formula	symmetry	theory	density of states within about 0.4 eV of the Fermi level [states/eV per atom]
Co1 Ge1 Nb1	Pnma	HSE06	0.284